At the harmonic transition-state theory on RPBE//rev-vdW-DF2 level, the reaction Sc(Me-amd)Cp2* + H* → ScCp2* + HMe-amd* on Al/Sc-terminated Al3Sc(111) (HMe-amd: N,N'-dimethylacetamidine, Me-amd: N,N'-dimethylacetamidinate) (remark: only an estimate, as no saddle converged) shows a 200 °C forward rate constant per site at unit coverages, log10(k/s⁻¹) of -14.5, a 300 °C forward rate constant per site at unit coverages, log10(k/s⁻¹) of -9.7, a 400 °C forward rate constant per site at unit coverages, log10(k/s⁻¹) of -6.3 and a log10 of the backward rate constant in site⁻¹ s⁻¹ at 300 °C and unit coverages of 1.5.
At the r2SCAN level, N trapped at a vacancy of Rh in RhAl (rhodium aluminide) (Pm-3m) (N coordinated by 4 Al and 1 Rh) shows a Bader charge on N of -2.16 e and a Bader atomic volume of nitrogen of 13.2 Å³.
At the transition-state theory on ωB97M-V//PBE0-D3(BJ) level, the gas-phase reaction Nb(NMe2)5 + NH3 → Nb(NH2)(NMe2)4 + HNMe2 (remark: not checked against measurements; the barrier from the reactants' complex may be much higher) shows a decadic logarithm of the rate per molecule (s⁻¹) at T = 200 °C with 100 Pa of the co-reactant of -1.9, a decadic logarithm of the rate per molecule (s⁻¹) at T = 300 °C with 100 Pa of the co-reactant of -1.2 and a decadic logarithm of the rate per molecule (s⁻¹) at T = 400 °C with 100 Pa of the co-reactant of -0.8.
At the B3LYP-D4/C-PCM level, the first transition state in the aqueous cleavage of the Si-N bond of Si(NH2)3-NHSiH3 (a cluster model of silicon nitride) by NH3 (3 further explicit waters, etchant at 1 mol/L, associative path; at this point: Si-N forms) shows a distance between the central Si and the leaving N of 1.736 Å, an imag. freq. (abs. value) of 122 cm⁻¹, a Si···N distance for the bond being formed of 2.530 Å and an attack angle relative to the bond to the leaving group of 81 degrees.
At the r2SCAN level, an O atom (bonded to 2 In and 1 Ga; to 3 In and 1 Ga without the defect; 1.61 Å from the defect) at interstitial H (charge -1; as a hydroxyl; nearest metals Ga at 2.6 Å, In at 2.6 Å, In at 2.6 Å, In at 2.7 Å and In at 3.2 Å) in amorphous In-Ga oxide (In:Ga = 1:1) (remark: such values missed their lab check; a learned potential made the glass; it may ionize in a larger cell; metals trap two of the electrons, and in HSE06 such forms are almost never as stable as charge +1) shows a ¹⁷O quadrupolar coupling constant C_Q of 3.47 MHz and an asymmetry parameter η of the electric field gradient tensor of 0.46.
At the ωB97M-V/SMD//B3LYP-D4 with no outer waters level, the aqueous conversion of [Cd(NO3)(H2O)5]⁺ (distorted pentagonal bipyramidal, singlet, ligand bound by 2 O) to [Cd(NO3)(H2O)5]⁺ (octahedral, singlet, ligand bound by 1 O) (ligand, in any protonation state: nitrate) (remark: not checked against measurements) shows a ΔG° at 25 °C of 8.9 kJ mol⁻¹.
According to PBEsol with a finer k-mesh on r²SCAN+rVV10 geometries, a shorted capacitor of tetragonal (P4mm) PbTiO3 (001) between Pt(001) electrodes (17 cation planes thick, ending in TiO2, fcc Pt strained to fit the film, abrupt single-domain model, with Hf in place of all the outermost cations at its top interface, at the bottom electrode) (remark: the same calculation in r2SCAN+rVV10 missed its lab check; a band edge may be pinned at the Fermi level; includes any change in the interface's bonding) has a ferroelectric modulation of the electron barrier height (polarisation away from minus towards the electrode) of 0.55 eV.
According to PBEsol, Pca2₁ ZrO2 with 6.25% Al on cation sites, compensated by vacancies on 1.56% of O sites ((001) layer under equibiaxial strain of -3%, one Zr30Al2O63 special quasi-random cell, domain-wall-free switching through Pbcm with oxygen displaced across the cation layers) (remark: not checked against measurements) has an energy barrier for polarization reversal of 98.0 meV per formula unit, an energy difference between the reversed and initial states at fixed dopant positions of 17.2 meV per formula unit and a switched charge density along c divided by two (Ps) of 65.9 μC/cm2.
At the r²SCAN+rVV10 level, wurtzite GaN with 41.7% Sc on the cation sublattice, the Sc atoms occupying only every other basal plane (Ga28Sc20N48 periodic cell, no epitaxial constraint, relaxed lattice) (remark: not checked against measurements) shows a longitudinal wave velocity along the c axis at constant electric displacement of 7.19 km/s.
At the ωB97M-V//ωB97X-D3(BJ) level, gaseous FeI2 (name: iron diiodide) (remark: not checked against measurements; unsure, as CCSD(T) disagrees; a ground state's spin is unsure) shows an adiabatic ionization energy of 9.54 eV.
According to r²SCAN+rVV10, Zn-Zr co-doped wurtzite GaN with 16.7% Zn and 16.7% Zr on the cation sites ((0001) epitaxial film, 0% biaxial strain, alloy modeled by one Ga32Zn8Zr8N48 SQS) (remark: not checked against measurements) has a static k value perpendicular to the c-axis at fixed strain of 11.31 and a static dielectric constant along c at fixed strain of 14.94.
According to ωB97X-D3(BJ), the reaction Pt(CH3)2(CO)2(g) + SiH4(g) → Pt(SiH3)(CH3)(CO)2(g) + CH4(g) has a new Pt–Si bond length in the first product of 2.36 Å, a Mayer bond order (MBO) of the newly formed Pt–Si bond in the first product of 0.83, a Hirshfeld charge q(Pt) in the first product of 0.19 e, a d(H–C) of the new bond in the second product of 1.10 Å and a Mayer bond order (MBO) of the newly formed H–C bond in the second product of 1.00.
At the HSE06 level, InMg (P4/mmm) (remark: not checked against measurements) shows a spin-summed Fermi surface area of 38.5 Å⁻², an average Fermi velocity of 16.4 ×10⁵ m/s and an electronic density of states at the Fermi energy, N(EF) of 0.343 states/(eV atom).
According to rev-vdW-DF2, the transition state for diffusion of N into the Rh(111) surface (the most weakly bound atom of an adsorbed layer of 5.3 N atoms/nm² (3 per cell), with the others left on the surface, between its most stable site up to 2.15 Å deep and that 2.15 to 4.3 Å deep) has a Δr_max of the host atoms (due to all N in the cell) of 0.26 Å and a substrate deformation energy per supercell caused by all its N atoms of 1.88 eV.
At the PBE0-D3(BJ) on r²SCAN+rVV10 geometries level, one H2 molecule in hydrogenated amorphous silicon carbonitride (SiCN:H) with 39% H (modelled as Si36N22C28H54) (at one cell's bottleneck, centred 2.03 Å from the nearest atom of the undisturbed glass, closest contact H to H 2.22 Å) (remark: not checked against measurements; the glass is a bond-switching model) shows a gas permeation barrier, taken as the maximum insertion energy along the easiest path through the glass with respect to the free gas of 0.00 eV and a percolation barrier for diffusion through the glass, measured from the deepest site of 0.13 eV.
At the r2SCAN level, tungsten impurity at the CSL Σ5 (310)[001] symmetric tilt boundary in fcc iridium (area per solute atom of 0.94 nm²) (remark: not checked against measurements) shows a surface binding energy of the solute relative to a substitutional site in bulk Ir, negative for binding, at the most stable site on either fracture surface of -0.31 eV.